DFT results

r²SCAN run on La2NiAgZn (P21/m), Li substituting for Ag, 12.5% Li finished: electronic DOS in a window of about ±0.4 eV centered on the Fermi energy = 0.738 states/eV per atom
r²SCAN-L run on Sn6Se5 (C2/m) finished: electronic DOS in a window of about ±0.4 eV centered on the Fermi energy = 0.338 states/eV per atom
PBEsol run on NbZrN2 (P6_3mc, No. 186), Zr-site Hf, 25% Hf doping finished: electronic DOS in a window of about ±0.4 eV centered on the Fermi energy = 0.358 states/eV per atom
optB86b-vdW run on Ni2PtRuSi8 (P-1, No. 2), neutral missing Ni atom, supercell of 36 atoms finished: electronic DOS in a window of about ±0.4 eV centered on the Fermi energy = 0.293 states/eV per atom
HSE12s run on WZrN2 (P-6m2, No. 187), neutral interstitial W, supercell of 32 atoms finished: electronic DOS in a window of about ±0.4 eV centered on the Fermi energy = 0.310 states/eV per atom
r²SCAN run on Hf3Zr5N8 (P-1), neutral Zr vacancy (site 2 of 3), 32-atom cell finished: electronic DOS in a window of about ±0.4 eV centered on the Fermi energy = 0.272 states/eV per atom
TASK run on Nb2ZrHfN4 (C2/m, No. 12), N-site F (next to 2 Hf, 3 Nb and 1 Zr), 12.5% F doping finished: electronic DOS in a window of about ±0.4 eV centered on the Fermi energy = 0.282 states/eV per atom
r²SCAN run on L12 titanium trialuminide (Pm-3m, No. 221), Ti-site Pb, substitution level 1/8 finished: electronic DOS in a window of about ±0.4 eV centered on the Fermi energy = 0.523 states/eV per atom
r²SCAN run on SnSi3 (C2/m, No. 12), Sn-site Ga, 12.5% Ga doping finished: electronic DOS in a window of about ±0.4 eV centered on the Fermi energy = 0.115 states/eV per atom
HSE12s run on Al2WTi4C3 (R3m, No. 160), neutral missing Ti atom (site 1 of 4), supercell of 40 atoms finished: electronic DOS in a window of about ±0.4 eV centered on the Fermi energy = 0.268 states/eV per atom
MGGAC run on CoPdO2 delafossite, Co-site Cd, substitution level 1/7 (remark: doubtful) finished: electronic DOS in a window of about ±0.4 eV centered on the Fermi energy = 0.185 states/eV per atom
r²SCAN run on tantalum(IV) sulfide (R-3m, No. 166), S-site O (site 1 of 2), substitution level 1/16 finished: electronic DOS in a window of about ±0.4 eV centered on the Fermi energy = 0.447 states/eV per atom